the gas-phase ion-pair formation e⁻ + BiF5 → BiF4⁺ + F⁻ + e⁻ | ωB97M-V//ωB97X-D3(BJ) (remark: not checked against measurements) | 0 K thermochemical limit for the reaction: 10.50 eV
single Sb dopant replacing a host atom 4.6 Å under the Pt(111) surface | r2SCAN+rVV10 on rescaled rev-vdW-DF2 geometries (remark: the same calculation in rev-vdW-DF2 missed its lab check on pure metals) | ΔE for host + SbH3(g) → host with Sb in place of one Pt + 3/2 H2(g) + Pt(s): -2.14 eV
bare Co(0001), surface Co atom (bonded to 9 Co, and to O of the adsorbate; 0.1 Å above the adsorbate-free surface's top heavy atom; one of 5 alike) beside the adsorbed product of the step MoO2Cl2 → MoOCl2* + O*, coverage 1.19 per nm² | PBEsol ΔSCF on r2SCAN+rVV10 geometries (remark: its lab check passed, but had no case like this; the product may have lower forms; about the mean of a spin-split line) | ΔEB(Co 2p3/2) relative to the substrate line: 0.02 eV
Mg-substituted ZnO in the zinc blende structure, with a Mg cation site fraction of 33.3%, cell and ions relaxed to zero stress, single Zn32Mg16O48 SQS cell | HSE06 on r2SCAN+rVV10 geometries (remark: not checked against measurements) | ΔE_VBM with respect to the wurtzite phase (aligned at anion sites): 0.03 eV | LUMO level relative to the wurtzite phase's LUMO, aligned at the anions: -0.11 eV
aqueous [MoCl(OH)2(H2O)3] complex, octahedral coordination, spin quartet | B3LYP-D4/C-PCM with 12 explicit outer waters | mean Mo–Cl bond distance: 2.467 Å | average Mo–O distance to the hydroxo ligands: 2.067 Å | Mo–water bond distance (avg.): 2.214 Å | number of H-bonds donated by the solute to the outer waters: 7 | total number of HBs accepted from the outer solvating waters: 6
AlCl on Mo(111), in-plane cell area 1.2 nm² | rev-vdW-DF2 | work function at an adsorbate density of 9.2 nm⁻²: 5.40 eV | mean Bader partial charge summed over each adsorbate, at 9.2 adsorbates per square nanometer: 0.36 e | work function at an adsorbate density of 10.8 nm⁻²: 5.60 eV | mean Bader partial charge summed over each adsorbate, at 10.8 adsorbates per square nanometer: 0.35 e | work function at an adsorbate density of 11.6 nm⁻²: 5.69 eV | mean Bader partial charge summed over each adsorbate, at 11.6 adsorbates per square nanometer: 0.37 e
two-atom system of uncharged Hf and Os in free space, lowest electronic state found, unrestricted calculation | scalar-relativistic ωB97M-V (remark: unlike r2SCAN's) | N↑ − N↓ at 0.6 Å separation: 0.00 | N↑ − N↓ at 0.8 Å separation: 0.00
Si0.75Ge0.25(001)-(2×1), clean surface, reaction GeH4(g) → GeH3* + H* (dissociative adsorption) at the two atoms of one dimer (bare Si and bare Si), A = 2.41 nm² per surface cell | transition-state theory on HSE06-D3(BJ)//r2SCAN+rVV10 (remark: r2SCAN+rVV10 missed its lab check on barriers; one random arrangement of the alloy) | common logarithm of the rate constant in s⁻¹ for the adsorbed reactant to cross the barrier at 800 °C: 10.0 | common logarithm of the rate constant in s⁻¹ for the adsorbed reactant to cross the barrier at 1000 °C: 10.4
surface reaction C6H6(ads) + O(ads) → cyclo[CCHCHCHCHCH](ads) + OH(ads) on Ru(10-11) | harmonic transition-state theory on rev-vdW-DF2 (remark: this method missed its lab check on barriers) | log10 of the forward rate constant in s⁻¹ at 200 °C, per site at unit coverages: -1.8 | log10 of the forward rate constant in s⁻¹ at 300 °C, per site at unit coverages: 0.8 | log10 of the forward rate constant in s⁻¹ at 400 °C, per site at unit coverages: 2.6 | log10 of the reverse rate constant in s⁻¹ at 300 °C, per site at unit coverages: 5.0
Na on W's site in amorphous WN, mean over sites | RPBE on r2SCAN geometries (remark: not checked against measurements; a learned potential made the glass; only 1 site gave a value; sites were chosen for an easy hop of the host's atom) | hopping barrier to a neighbouring vacant W site: 0.18 eV | vacancy-mechanism activation energy referenced to W self-diffusion, ΔEm − Eb with Eb positive for attraction: -1.18 eV
α-quartz silica, Bi on the Si site (Bi_Si), lowest-energy configuration for each charge state | DFT (r2SCAN) (remark: not checked against measurements) | lowest principal value of the elastic dipole tensor for q = +1, EF = E_VBM (positive = expansive): -1.4 eV | P2 (principal elastic dipole components ordered P1 ≤ P2 ≤ P3, positive = expansive), q = +1, EF = E_VBM: 2.7 eV | maximum eigenvalue of the elastic dipole tensor Pij for q = +1 and EF = E_VBM (positive = expansive): 4.3 eV
EI fragmentation SiF2(OH)2 + e⁻ → [OH]⁺ + SiF2(OH) + 2e⁻ (gas phase) | PBE0-D3(BJ)//ωB97X-D3(BJ) (remark: not checked against measurements) | 0 K thermochemical limit for the reaction: 18.63 eV